Calculated properties

[r2SCAN+rVV10 shifted to the HSE06 gap] Y[B(OH)4](SO4)·2H2O in P-1: refractive index in the long-wavelength limit = 1.56, high-frequency dielectric constant = 2.43, 589 nm refractive index = 1.57, optical birefringence (λ → ∞) = 0.014, birefringence (λ = 589 nm) = 0.015, Abbe number (ν_d) = 83
[r²SCAN] Ni2PdSb in Pmmn: unscreened plasma energy of the conduction electrons = 5.40 eV, lowest of the three principal unscreened plasma energies = 4.97 eV, lowest plasmon frequency = 15.32 eV, plasmonic quality factor −ε_1/ε_2 at 633 nm = 0.09, solar energy absorption of an opaque layer = 41 %, luminous transmittance of a 10 nm thick film = 31 %
[r2SCAN+rVV10] C20H8Cl2N4O4 in P21/c: C–H nearest-neighbor distance = 1.08 Å, C–O nearest-neighbor distance = 1.21 Å, C–N nearest-neighbor distance = 1.32 Å, closest C–C contact distance = 1.38 Å, C–Cl nearest-neighbor distance = 1.74 Å
[r²SCAN] Sr3Ga3Si2 in Cmcm, No. 63: G-modulus = 35.5 GPa, elastic modulus (E) = 85.5 GPa, Poisson coefficient = 0.20, calculated density = 4.28 g/cm³, hydrostatic bulk modulus = 47.9 GPa, universal anisotropy index A^U = 0.17
[r2SCAN+rVV10 shifted to the HSE06 gap] cupric selenite (CuSeO3) in C2/m, No. 12: refractive index in the long-wavelength limit = 2.02, high-frequency dielectric constant = 4.10, 589 nm refractive index = 2.11, optical birefringence (λ → ∞) = 0.332, birefringence (λ = 589 nm) = 0.396, Abbe number (ν_d) = 13
[r²SCAN] BaCaAu2Zn2 in P-3m1: density of states at the Fermi energy including spin-orbit interaction = 0.54 per eV per atom
[r²SCAN] Y2Cr4Zn3C3 in C2/c: magnetic moment per atom = 0.00 μ_B/atom
[r²SCAN] HfZr2Sn2 in P4/mbm, No. 127: mean net atomic charge of Hf from Bader analysis = 0.83 e, mean net atomic charge of Zr from Bader analysis = 1.15 e, mean net atomic charge of Sn from Bader analysis = -1.56 e
[r²SCAN] Ti2NiCu in P4/mmm, No. 123: atomic volume = 13.9 Å3/atom
[r²SCAN] Ca2CmSbO6 in Pc, No. 7: average electron effective mass = 0.67 m_e
[r²SCAN] Nb6W5Fe in Immm, No. 71: average volume of niobium atoms by Bader partitioning = 14.4 Å^3, average volume of tungsten atoms by Bader partitioning = 19.4 Å^3, average volume of iron atoms by Bader partitioning = 14.8 Å^3
[r²SCAN] Heusler Co2TiAl in Fm-3m, No. 225: mean net atomic charge of Co from Bader analysis = -1.53 e, mean net atomic charge of Ti from Bader analysis = 1.37 e, mean net atomic charge of Al from Bader analysis = 1.70 e